DFT results

When MgCd₄Zn₃S₈ (P3m1) is calculated with MACE-MPA-0 (machine-learned potential), the lowest q = 0 optical phonon frequency ν_opt (minus sign if imaginary) is 21.83 1/cm. We ran MACE-MPA-0 (machine-learned potential) on In₂CuTiS₄ (Amm2) and found that its heat of formation is -0.57 eV/atom. We ran r2SCAN on In₄AlAs₂Sb₃ (Imm2) and found that its calculated lowest direct bandgap is 0.197 eV. When InGa6N7 (R3m) is calculated with r2SCAN, the lattice parameter a is 3.233 Å, the cell length c is 55.73 Å, the volumetric mass density is 6.235 g/cm^3 and the mean NN distance is 1.955 Å. We ran LDA on Mn₇Pb (Fm3̄m) (remark: doubtful: it includes the strain energy of another functional's geometry) and found that its heat of formation is 1.17 eV/atom. We ran HSE06 on monoclinic nickel tungstate (ε = +4.5% along [010], all other strain components zero) and found that its total magnetic moment per atom is 0.33 μ_B/atom. We ran HSE06 on SbAl₇P₂As₆ (Pm) and found that its conduction-band effective mass is 0.30 m₀. When Al₃GaS₄Te₂ (Cm) is calculated with r2SCAN, the calculated band gap Eg is 0.36 eV. We ran LDA on Y2TiLi6 (P6/mmm) (remark: doubtful: it includes the strain energy of another functional's geometry) and found that its heat of formation is 0.32 eV/atom. We ran rVV10 on C12H10Cl2CdN2O4 (P-1) and found that its calculated band gap Eg is 2.34 eV. We ran r2SCAN on Co3Ge (Cmcm) (no spin) and found that its N(E) within ~0.2 eV of EF is 1.951 states/eV per atom and its energy difference ΔE relative to the calculation started from ferromagnetic (FM) order is 282.2 meV per Co atom. We ran r2SCAN+D3(BJ) on Sn2TeS6 (P-31m) and found that its conduction-band effective mass is 0.58 m₀. We ran r2SCAN on V₄AlB₅ (Amm2) and found that its maximum first-shell V–neighbour separation r_max is 2.374 Å. When Ag3AsO4 (P-43n) (at 8 GPa) is calculated with r2SCAN+D4, the N(E) within ~0.4 eV of EF is 0.248 states/eV per atom. We ran PBEsol on La4RhCu3 (Pmm2) and found that its lowest q = 0 optical phonon frequency ν_opt (minus sign if imaginary) is 33.50 1/cm. We ran EAM (force field) on CoTaMo₄ (Cmmm) (remark: without LO-TO splitting) and found that its highest optical phonon frequency at Γ is 271 1/cm. We ran r2SCAN+D3(BJ) on ytterbium oxychloride (YbOCl) (R3̄m) and found that its volume is 18.0 Å^3/atom. We ran r2SCAN on Cd5Mg2Te7 (R3m) (-1.6% uniaxial strain along [0001]) and found that its conduction-band effective mass is 0.12 m₀. When discandium carbide (Sc₂C) (P3̄m1) (biaxially strained by -0.75% in the (0001) plane) is calculated with r2SCAN, the N(E) within ~0.2 eV of EF is 0.753 states/eV per atom, the Fermi-surface average of vF is 2.227 10⁵ m/s, the strain energy per atom is 1.579 meV/atom and the half-trace of the in-plane stress tensor (compression negative) is -1.951 GPa. When Ag₂SnCl₆ (R3̄) (biaxially strained by -2% in the (0001) plane) is calculated with rSCAN, the calculated band gap Eg is 2.23 eV. We ran PBEsol on RuPt4Zn (P4/mmm) and found that its N(E) within ~0.2 eV of EF is 0.829 states/eV per atom, its G_Hill is 106.2 GPa, its Young's modulus (Voigt–Reuss–Hill average) is 281.1 GPa, its C11 is 442.1 GPa, its C12 is 156.1 GPa and its C13 is 209.8 GPa. When hexagonal PtSn (biaxially strained by +1.5% in the (112̄0) plane) is calculated with r2SCAN, the perpendicular strain ε⊥ along the (112̄0) normal is -1.794 %. We ran RPA@r2SCAN on SbAlPAs (R3m) and found that its heat of formation is 0.07 eV/atom. When Nb₂CoIrNi₈ (P4̄m2) is calculated with r2SCAN, the DOS spin polarization near EF is -23.77 % and the largest single-site spin moment (m_max) is 1.852 μ_B.